Simulation summary

Crystal & Symmetry & Case & Method & Remark & Result \\
\hline
epitaxial Ni film lattice-matched in plane to fcc Co(100) & - & - & PBEsol & the same calculation in r2SCAN+rVV10 missed its lab check on wetting & per-atom energy of deposited monolayer 1 relative to the unstrained bulk metal (negative if the film wets the substrate) -0.16 eV; incremental formation energy per atom of layer 2 vs. unstrained bulk metal 0.03 eV; incremental formation energy per atom of layer 3 vs. unstrained bulk metal -0.01 eV; surface energy change Δγ at 1 ML, with the film metal referenced to its bulk -0.42 J m⁻²; monolayer binding energy per adatom, relative to atoms in vacuum, for the first ML (> 0 if bound) 5.62 eV; E$_{buried}$ − E$_{overlayer}$ per film atom, for the first monolayer under the top substrate layer 0.18 eV \\
Cu/Al(111) (single adatom, B step, triangular microfacet) & - & - & transition-state theory on r²SCAN+rVV10 & this method missed its lab check on barriers; only a scale, as the barrier is under 3 kT & Γ$_{hop}$ per path on the terrace at 25 °C 5.6e+11 s⁻¹; Γ$_{hop}$ per path on the terrace at 100 °C 7.6e+11 s⁻¹; Γ$_{hop}$ per path on the terrace at 250 °C 1.1e+12 s⁻¹; Γ$_{hop}$ per path on the terrace at 400 °C 1.3e+12 s⁻¹ \\
isolated Sr⁰–Lu⁰ atom pair & - & lowest state found, impact parameter b = 0, vs. E$_{cm}$ & scalar-relativistic MP2 & not checked against measurements & distance of closest approach r$_0$ at E = 10 eV 1.819 angstrom; distance of closest approach r$_0$ at E = 30 eV 1.496 angstrom; distance of closest approach r$_0$ at E = 100 eV 1.182 angstrom; distance of closest approach r$_0$ at E = 300 eV 0.930 angstrom; distance of closest approach r$_0$ at E = 1000 eV 0.686 angstrom \\
gaseous RuH(PF3)⁻ & - & triplet, anion of: hydrido(trifluorophosphine)ruthenium & ωB97X-D3(BJ) & - & ruthenium–hydrogen distance 1.758 angstrom; ruthenium–phosphorus distance 2.096 angstrom; H–Ru–P valence angle 180 ° \\
amorphous 2:1:1 indium-gallium-zinc oxide & - & O atom (bonded to 4 In; 3.12 Å from the defect) at an O vacancy (charge 0; the missing O was bonded to 1 In, 1 Ga and 1 Zn; nearest metals Zn at 1.5 Å, Ga at 1.7 Å, In at 2.1 Å, Ga at 2.9 Å and Zn at 3.5 Å) & LAK on r²SCAN geometries & such values missed their lab check; a learned potential made the glass & C_Q (e²qQ/h) of ¹⁷O 2.44 MHz \\
CuAu-I ordered InGaAs$_2$ & - & $\mathrm{v_{As}}$-$\mathrm{H_{i}}$ associate, In and Ga in alternate (001) planes (the real alloy is mostly random), charge +2, atom: As with 2 Ga at 2.49 Å and 2 In at 2.66 to 2.68 Å, 4.0 Å from the defect & PBEsol ΔSCF on r²SCAN geometries & such values missed their lab check; one k-point can split like atoms by about 0.3 eV & As 3d binding energy shift with respect to the pristine bulk 0.50 eV \\
α-cristobalite SiO2(101) with 4.9 single silanols per nm² & - & reaction O-SiHCl2* + NH2 → O-SiCl2* + NH3 (hydrogen abstraction by a radical; following O-H* + SiHCl3 → O-SiHCl2* + HCl; the grafted Si is bonded to one O of the surface), 1.63 nm² cell & HSE06-D3(BJ)//r²SCAN+rVV10 & not checked against measurements & ΔE from infinitely separated reactants to infinitely separated products -0.82 eV; energy of reaction with all products still adsorbed, relative to the isolated reactants -0.91 eV; desorption energy of the gas-phase product 0.09 eV \\
hydroxylated anatase TiO$_2$(001) at a terminal OH coverage of 4.7 nm⁻² & - & surface O atom (bonded to H and Ti, and to Ti of the adsorbate; 0.4 Å above the adsorbate-free surface's top heavy atom) beside the adsorbed product of the step O-H* + TiCl4 → O-TiCl3* + HCl, surface coverage 0.78 nm⁻² & r²SCAN+rVV10 & the real surface's full reconstruction is left out; the product may have lower forms & d_O-H 0.96 angstrom; d_O-Ti 1.96 angstrom; O(surface)-Ti(adsorbate) bond distance 1.98 angstrom \\
Mo3Al & Pm-3n & randomly placed Al atoms on Mo sites, 6.2 per 100 lattice sites, or 8% of the Mo sites & r²SCAN on PBEsol geometries & - & g(E$_F$), electronic density of states per atom at the Fermi level 0.45 states/(eV atom) \\
pristine β-Ga$_2$O$_3$(010) & - & reaction Ga(acac)* + Hacac(g) → Ga(acac)2* + H* (on O) at a top Ga atom (originally bonded to 3 O), cell area 1.37 nm² & RPBE//r²SCAN+rVV10 & not checked against measurements; a state may be metastable; crowded by its periodic images; the surface is metastable, as it has a lower form & ligand-uptake reaction energy -1.61 eV \\
cyclo[CH(SiH$_2$)CHCHCHCH]* + * → cyclo[CH(SiH)CHCHCHCH]* + H* on CoSi(100) (Co/Si-terminated) & - & - & optB88-vdW//rev-vdW-DF2 & the same calculation in rev-vdW-DF2 missed its lab check; the top lies below the separated reactants or products & activation energy (E$_a$) relative to the adsorbed reactant state 0.22 eV \\
near-interface trivalent silicon (two Si back bonds, one O back bond), HfO$_2$/SiO$_2$ bilayer on Si(001) & - & 0.6 Å into the Si from interface 1, the upper (001) face of Si against SiO2, total charge 0, reaction: Si• + NH3 → Si-NH2 + H & r2SCAN & one path at one site in one model; the bonds that change differ from those named; the released atom ends up bonded, not free; may include a change elsewhere in the stack; the products have a lower arrangement; only H's modes are counted; not checked against measurements & ΔE$_{ZPE}$‡ (forward, H) -0.225 eV; ZPE correction to the forward barrier (D) -0.159 eV; ZPE(transition state) − ZPE(final state) for hydrogen -0.098 eV; ΔZPE of the reverse barrier with deuterium -0.069 eV; zero-point vibrational energy (ZPVE) correction to the energy of reaction, with H -0.127 eV; difference in zero-point energy between products and reactants, with deuterium -0.090 eV \\
(0001) surface of β-Si$_3$N$_4$ with NH$_2$ and NH coverages of 6.0 and 6.0 nm⁻² & - & Zr atom (bonded to 4 Cl, and to N of the surface) of intact adsorbed ZrCl4, surface coverage 0.67 nm⁻² & HSE06 ΔSCF on r²SCAN+rVV10 geometries & its lab check passed, but had no case like this; its calibration, in a metal, may not carry over; less sure, as electrons probably drifted into a level that the hole pulls down; less sure for a transition metal in a compound & Zr 3d5/2 binding energy (referenced to the vacuum level of the adsorbate-free surface, calibrated to one measured line) 186.74 eV \\
bare TiN(100) & - & reaction [C2H3O2]* + Ru(chd)(CO)3 → [C2H3O2]Ru(chd)(CO)2* + CO (Ru(chd)(CO)3 = tricarbonyl(1,3-cyclohexadiene)ruthenium) at a full inhibitor layer of acetic acid (bound by AcOH → C2H3O2* + ½ H2; 5.6 per nm²), less one molecule per cell,, 1.78 nm² cell & r²SCAN+rVV10 & not checked against measurements; from a constrained structure, not a true saddle; its electronic state is in doubt & transition-state energy relative to the separated reactants 2.19 eV; ΔE‡ (from the adsorbed state) 3.45 eV \\
gas-phase ion-pair formation e⁻ + BMe(NEt2) → BMe⁺ + NEt2⁻ + e⁻ & - & - & CCSD(T)//ωB97X-D3(BJ) & not checked against measurements & reaction threshold energy from thermochemistry at 0 K 12.16 eV \\
(110) In$_{0.5}$Ga$_{0.5}$As capped with Al$_2$O$_3$ & - & model's 42 As atoms bonded to two Ga and two In in the In0.5Ga0.5As in a stack & PBEsol on HSE06 geometries & atoms' shifts narrowly missed their lab check; one small model of the interface; the alloy is an ordered stand-in & mean initial-state As 3d binding energy shift relative to the average in the In$_{0.5}$Ga$_{0.5}$As interior 0.01 eV; minimum initial-state ΔBE(As 3d) vs. mean line in the In$_{0.5}$Ga$_{0.5}$As interior -0.16 eV; highest initial-state As 3d core-level shift with respect to the mean in the In$_{0.5}$Ga$_{0.5}$As interior 0.10 eV \\
gas-phase reaction Al(C2H5)2Cp → AlH(C2H5)Cp + C2H4 & - & - & ωB97M(2)//PBE0-D3(BJ) & the same calculation in ωB97M-V missed its lab check & molar enthalpy of reaction at 298 K 118.9 kJ/mol \\
gas-phase ligand exchange between MoF$_5$ and Al(CH$_3$)$_2$Cl to form MoClF$_4$ and Al(CH$_3$)$_2$F & - & - & PBE0-D3(BJ)//ωB97X-D3(BJ) & not checked against measurements & enthalpy change from reactants to products at 298 K -25.6 kJ/mol \\
oxygen vacancy in amorphous Ga–Zn–O (Ga:Zn = 1:1) & - & mean over sites, E$_F$ = E$_{CBM}$, vs. ½O$_2$ & HSE06 & a learned potential made the glass; not checked against measurements & defect formation energy, q = +2 4.62 eV; defect formation energy, q = 0 3.77 eV \\
H$_3$PO$_4$ attack on cyclic SiF$_2$O(SiH$_2$O)$_2$ (a molecular model of strained SiO$_2$) in aqueous solution with cleavage of the Si–O bond at SiF$_2$-O & - & 3 extra explicit H2O, [etchant] = 1 M, associative alternative to the lowest pathway found & ωB97M-V/C-PCM//B3LYP-D4 & this method missed its lab check & overall free-energy barrier ΔG‡ (25 °C, largest climb from the reactants or any earlier minimum) 55.0 kJ/mol \\
gaseous Y(OH)3 & - & name: trihydroxoyttrium & ωB97M-V//ωB97X-D3(BJ) & - & O 2p weight in the hole orbital created by vertical ionization 99 %; root-mean-square radius of the orbital emptied on vertical ionisation 2.2 angstrom \\
the reaction Al(N(CH3)2)Cl* → AlCl* + N(CH3)2* on Al-terminated Al3Ta(110) & - & - & rev-vdW-DF2 & this method puts whole depositions too far uphill & energy change of the surface reaction, each species adsorbed on its own 0.66 eV \\
Co4 cluster on Ti(0001) & - & lowest-energy isomer identified, without surface reaction & PBEsol & the same calculation in r2SCAN+rVV10 missed its lab check; includes a change of the slab's own moment; the program warned about an electronic state; the slab's magnetism may be an artefact; its magnetic state differs between methods & binding energy per atom relative to isolated adatoms (positive = bound) 0.05 eV; energy cost of splitting off one atom as an isolated adatom 0.11 eV \\
CH$_3$NC(CH$_3$)NCH on Ni(111) & - & - & optB88-vdW//rev-vdW-DF2 & the same calculation in rev-vdW-DF2 missed its lab check & reaction energy to form it from the gases CH$_4$, NH$_3$ and H$_2$ 3.93 eV \\